Calculated properties

* gaseous IrH2Cl2, name: dichlorodihydridoiridium: ωB97X-D3(BJ) Hirshfeld charge on Ir 0.28 e, Hirshfeld charge on each H atom 0.04 e, Hirshfeld charge on each Cl atom -0.18 e, Hirshfeld spin density on Ir 0.69, Hirshfeld spin population ρ_spin of each H -0.01, Hirshfeld spin population ρ_spin of each Cl 0.16
* gaseous IrO2I2⁻, singlet, anion of: diiododioxoiridium: ωB97X-D3(BJ) Hirshfeld charge on Ir 0.30 e, Hirshfeld charge on each O atom -0.29 e, Hirshfeld charge on each I atom -0.36 e
* gaseous Ir(NH2)⁻, doublet, anion of: amidoiridium: ωB97X-D3(BJ) Hirshfeld charge on Ir -0.67 e, net charge on the amido ligand from Hirshfeld population analysis -0.33 e, Hirshfeld spin density on Ir 1.00, Hirshfeld spin density on the amido ligand -0.01
* gaseous Ir(O2CH)3, name: tris(formato)iridium: ωB97X-D3(BJ) Hirshfeld charge on Ir 0.39 e, Hirshfeld charge on each formato ligand -0.13 e
* gaseous Ir(acac)(C4H6)⁺, doublet, cation of: (acetylacetonato)(butadiene)iridium: ωB97X-D3(BJ) Hirshfeld charge on Ir 0.48 e, acac ligand charge (Hirshfeld) 0.11 e, Hirshfeld charge on the butadiene ligand 0.41 e, Hirshfeld spin density on Ir 0.94, Hirshfeld spin population on the acetylacetonato ligand 0.05, Hirshfeld spin population on the butadiene ligand 0.01
* gaseous IrCp(SMe2)⁻, doublet, anion of: (cyclopentadienyl)(dimethyl sulfide)iridium: ωB97X-D3(BJ) Hirshfeld charge on Ir -0.25 e, total Hirshfeld charge of the cyclopentadienyl group -0.55 e, Hirshfeld charge on the dimethyl sulfide ligand -0.20 e, Hirshfeld spin density on Ir 0.72, Cp spin population (Hirshfeld) 0.15, Hirshfeld spin population on the dimethyl sulfide ligand 0.13
* gaseous Ir(hfac)(cod)⁺, doublet, cation of: (1,5-cyclooctadiene)(hexafluoroacetylacetonato)iridium: ωB97X-D3(BJ) Hirshfeld charge on Ir 0.48 e, Hirshfeld charge on the hexafluoroacetylacetonato ligand -0.03 e, Hirshfeld charge on the 1,5-cyclooctadiene ligand 0.54 e, Hirshfeld spin density on Ir 0.93, Hirshfeld spin population on the hexafluoroacetylacetonato ligand 0.03, Hirshfeld spin population on the 1,5-cyclooctadiene ligand 0.04
* gaseous IrCp(CO)(SMe2)⁻, doublet, in loosely held pieces, anion of: carbonyl(cyclopentadienyl)(dimethyl sulfide)iridium: ωB97X-D3(BJ) (remark: the ion is at best metastable) Hirshfeld charge on Ir -0.13 e, Hirshfeld spin density on Ir 0.70
* gaseous Ir(OMe)3, name: trimethoxoiridium: ωB97X-D3(BJ) Hirshfeld charge on Ir 0.32 e, Hirshfeld partial charge of each methoxide ligand -0.11 e
* gaseous IrClBr3, name: tribromochloroiridium: ωB97X-D3(BJ) (remark: a ground state's spin is unsure) Hirshfeld charge on Ir 0.29 e, Hirshfeld charge on Cl -0.14 e, lowest Br Hirshfeld atomic charge -0.10 e, most positive bromine Hirshfeld atomic charge -0.03 e, Hirshfeld spin density on Ir 0.61, Hirshfeld spin density on Cl 0.14
* gaseous Ir(hfac)(cod)⁻, doublet, anion of: (1,5-cyclooctadiene)(hexafluoroacetylacetonato)iridium: ωB97X-D3(BJ) Hirshfeld charge on Ir 0.29 e, Hirshfeld charge on the hexafluoroacetylacetonato ligand -0.97 e, Hirshfeld charge on the 1,5-cyclooctadiene ligand -0.32 e, Hirshfeld spin density on Ir 0.00, Hirshfeld spin population on the hexafluoroacetylacetonato ligand 0.98, Hirshfeld spin population on the 1,5-cyclooctadiene ligand 0.01
* gaseous IrOF⁺, doublet, cation of: fluorooxoiridium: ωB97X-D3(BJ) Hirshfeld charge on Ir 0.99 e, Hirshfeld charge on O 0.06 e, Hirshfeld charge on F -0.04 e, Hirshfeld spin density on Ir 0.92, Hirshfeld spin density on O 0.07, Hirshfeld spin density on F 0.01
* gaseous Ir(OAc)2⁻, singlet, anion of: bis(acetato)iridium: ωB97X-D3(BJ) Hirshfeld charge on Ir -0.20 e, Hirshfeld charge on each acetato ligand -0.40 e
* gaseous IrClBr2⁻, doublet, anion of: dibromochloroiridium: ωB97X-D3(BJ) (remark: a ground state's spin is unsure) Hirshfeld charge on Ir -0.01 e, Hirshfeld charge on Cl -0.34 e, lowest Br Hirshfeld atomic charge -0.35 e, most positive bromine Hirshfeld atomic charge -0.30 e, Hirshfeld spin density on Ir 0.85, Hirshfeld spin density on Cl 0.09
* gaseous Ir(acac)(CO)⁻, doublet, anion of: (acetylacetonato)(carbonyl)iridium: ωB97X-D3(BJ) Hirshfeld charge on Ir -0.17 e, acac ligand charge (Hirshfeld) -0.49 e, CO ligand charge (Hirshfeld) -0.34 e, Hirshfeld spin density on Ir 0.94, Hirshfeld spin population on the acetylacetonato ligand 0.07, sum of Hirshfeld spin populations on C and O of the carbonyl ligand -0.01
* gaseous Ir(Me-amd)(CO)2, name: dicarbonyl(N,N'-dimethylacetamidinato)iridium: ωB97X-D3(BJ) Hirshfeld charge on Ir 0.06 e, Hirshfeld charge on the N,N'-dimethylacetamidinato ligand -0.01 e, Hirshfeld charge on each CO ligand -0.03 e
* gaseous Ir(acac)(CO)2, name: (acetylacetonato)dicarbonyliridium: ωB97X-D3(BJ) Hirshfeld charge on Ir 0.09 e, acac ligand charge (Hirshfeld) -0.10 e, Hirshfeld charge on each CO ligand 0.01 e
* gaseous IrF3Cl⁻, triplet, anion of: chlorotrifluoroiridium: ωB97X-D3(BJ) Hirshfeld charge on Ir 0.26 e, lowest F Hirshfeld atomic charge -0.36 e, most positive fluorine Hirshfeld atomic charge -0.27 e, Hirshfeld charge on Cl -0.36 e, Hirshfeld spin density on Ir 1.57, lowest Hirshfeld spin population on a single F atom 0.05
* gaseous IrCl3Br, name: bromotrichloroiridium: ωB97X-D3(BJ) (remark: a ground state's spin is unsure) Hirshfeld charge on Ir 0.34 e, Hirshfeld charge on each Cl atom -0.09 e, Hirshfeld charge on Br -0.05 e, Hirshfeld spin density on Ir 1.88, Hirshfeld spin population ρ_spin of each Cl 0.28, Hirshfeld spin density on Br 0.30
* gaseous IrO2I, name: iododioxoiridium: ωB97X-D3(BJ) Hirshfeld charge on Ir 0.47 e, Hirshfeld charge on each O atom -0.22 e, Hirshfeld charge on I -0.03 e
* gaseous IrF4⁻, triplet, anion of: iridium tetrafluoride: ωB97X-D3(BJ) Hirshfeld charge on Ir 0.29 e, Hirshfeld charge on each F atom -0.32 e, Hirshfeld spin density on Ir 1.60, Hirshfeld spin population ρ_spin of each F 0.10